First-principles data

Task: estimate the DFT (r2SCAN) result for the (110) surface of V₃CaO₆ (space group #71).
Answer: r2SCAN molecular adsorption energy of H₂ -0.13 eV

Q: What does hybrid DFT (HSE06) give for Mo₆ScLa₃₅O₇₂ (space group #1)?
A: The calculated Eg (with SOC) is 3.67 eV.

Q: What does DFT (r2SCAN) give for Zr3ZnGa3 (space group C2/m)?
A: The shear elastic modulus is 78 GPa and the E is 193 GPa.

Task: estimate the DFT (r2SCAN) result for a Cl interstitial defect in Pd₄Ge (space group #2) (remark: with one Pd atom pushed out of its site).
Answer: volume change on inserting one Cl atom 27.3 Å3

Task: estimate the HSE06+D3 result for BiAl₂Sb (space group #122).
Answer: net magnetization 0.00 μ_B/atom

Task: estimate the DFT (r2SCAN) result for Ga4AsP3 (space group P-43m).
Answer: calculated VBM–CBM gap 1.57 eV
When GaP0.75As0.25 (alloy, F-43m) is measured, the band gap is 2.12 eV (300 K, indirect, single-crystal epitaxial film, optical measurement).

Task: estimate the the study of a defect (r²SCAN, against HSE06's band edges) result for a Bi-on-P substitution in Cu₂P₇ (space group #12).
Answer: defect formation energy E_f (EF at midgap, most favorable chemical potentials) 0.53 eV

Q: What does DFT (r2SCAN) give for the (111) surface of Al₂Hf₃N (space group #213)?
A: The γ_surf is 2.02 J/m².